First-principles data

rutile SnO2 in P42/mnm, Ag on Sn's site, charge -1, spin 1, about D2h symmetry, nucleus: Sn with 6 O at 2.06 to 2.07 Å, 5.86 Å from the atom with the most spin, mean of 12 alike by DD-PBE0 on HSE06 geometries (remark: the isotropic part lacks core polarization) -> isotropic ¹¹⁹Sn hyperfine coupling a 3.76 MHz, axial ¹¹⁹Sn hyperfine coupling b (A∥ = a + 2b) -0.16 MHz